Simulation summary

Sn₂Ge₉Pb (space group P3m1) | SevenNet-0 (machine-learned potential) | Voigt–Reuss–Hill shear modulus 11.04 GPa | Hill-averaged Young's modulus 30.40 GPa | stiffness matrix element C11 55.07 GPa | stiffness matrix element C12 33.76 GPa | stiffness matrix element C13 33.57 GPa | stiffness matrix element C33 59.89 GPa
NbMo4Pt2Ru (space group P-4m2) | MACE-MPA-0 (machine-learned potential) | Voigt–Reuss–Hill shear modulus 75.78 GPa | Hill-averaged Young's modulus 206.1 GPa | stiffness matrix element C11 405.5 GPa | stiffness matrix element C12 172.9 GPa | stiffness matrix element C13 160.2 GPa | stiffness matrix element C33 410.1 GPa
half-Heusler HfIrBi (space group F-43m) | LDA | Voigt–Reuss–Hill shear modulus 61.11 GPa | Hill-averaged Young's modulus 162.7 GPa | stiffness matrix element C11 244.8 GPa | stiffness matrix element C12 119.1 GPa | stiffness matrix element C44 59.98 GPa | isotropic Poisson ratio (VRH) 0.332
MnFeNiGa (space group F4̄3m) | MACE-MPA-0 (machine-learned potential) | Voigt–Reuss–Hill shear modulus 67.07 GPa | Hill-averaged Young's modulus 175.7 GPa | stiffness matrix element C11 184.0 GPa | stiffness matrix element C12 138.9 GPa | stiffness matrix element C44 133.5 GPa | isotropic Poisson ratio (VRH) 0.310
BaPb₂SnTe₄ (space group P2/m) | PBEsol | Voigt–Reuss–Hill shear modulus 21.35 GPa | Hill-averaged Young's modulus 54.60 GPa | isotropic Poisson ratio (VRH) 0.279 | longitudinal wave velocity of the polycrystalline aggregate 3.154 km s⁻¹ | transverse wave speed cT in a polycrystalline solid 1.747 km s⁻¹
CrRh₅ (space group Cmmm) | PET-OMat-S (machine-learned potential) | Voigt–Reuss–Hill shear modulus 139.9 GPa | Hill-averaged Young's modulus 345.0 GPa | isotropic Poisson ratio (VRH) 0.233 | longitudinal wave velocity of the polycrystalline aggregate 5.924 km s⁻¹ | transverse wave speed cT in a polycrystalline solid 3.496 km s⁻¹ | elastic Debye temperature θD 482.0 K
TlVOBr3Cl (space group P1) | LDA | Voigt–Reuss–Hill shear modulus 16.72 GPa | Hill-averaged Young's modulus 41.80 GPa | isotropic Poisson ratio (VRH) 0.250
RbScS₂O₈ (space group P3̄m1) | LDA | Voigt–Reuss–Hill shear modulus 8.18 GPa | Hill-averaged Young's modulus 22.95 GPa | stiffness matrix element C11 89.22 GPa | stiffness matrix element C12 75.27 GPa | stiffness matrix element C13 16.94 GPa